crystal	symmetry	system	theory	result
Ti3Zn2Si	P4/mmm	-	DFT (r2SCAN)	300 K lattice-scattering resistivity in the basal plane 20.54 μΩ·cm; phonon-limited electrical resistivity ρ<sub>c</sub> at room temperature 83.98 μΩ·cm; λ 0.425; electron mean free path λ (300 K) 4.517 nm
K2NiF4-type Ba<sub>2</sub>ZrO<sub>4</sub>	-	under biaxial strain of -1.5% in the (001) plane	GW (G₀W₀@r2SCAN)	computed bandgap energy 4.79 eV
CaLa<sub>2</sub>SnO<sub>6</sub>	R3, No. 146	-	r2SCAN+D3(BJ)	electron band mass 0.70 m_0
Mo<sub>3</sub>S<sub>3</sub>Se<sub>2</sub>Te	P3m1, No. 156	-	optB88-vdW	DOS within ~0.2 eV of E<sub>F</sub> 0.424 states/eV per atom
Ti<sub>3</sub>WZn<sub>2</sub>	P4/mmm, No. 123	-	DFT (r2SCAN)	volume per atom 15.6 Å³ per atom
Ta2W2Cu	I4/mmm	-	DFT (r2SCAN)	ρ 16.53 g/cm³; average nearest-neighbor distance ⟨d<sub>NN</sub>⟩ 2.717 Å; mean separation ⟨d⟩ between copper and its 8 closest neighbors 2.704 Å
ordered Ge<sub>0.8</sub>Si<sub>0.2</sub>	C2/m, No. 12	-	PET-OMAD-S (machine-learned potential)	E<sub>f</sub> 0.01 eV/atom
TiSnSSe<sub>3</sub>	Cm, No. 8	-	optB88-vdW	volume per atom 24.3 Å³ per atom
ordered BaZr<sub>0.5</sub>Ti<sub>0.5</sub>S<sub>3</sub>	Fm-3m, No. 225	-	TM	volume per atom 23.5 Å³ per atom
SrZrPd<sub>2</sub>	P4/mmm, No. 123	-	rev-vdW-DF2	E<sub>f</sub> -0.58 eV/atom
Li2HgBr4	I-42m	-	DFT (r2SCAN)	volume per atom 29.3 Å³ per atom
Sn<sub>3</sub>Pb<sub>5</sub>	P-43m, No. 215	-	hybrid DFT (HSE06)	E<sub>f</sub> 0.18 eV/atom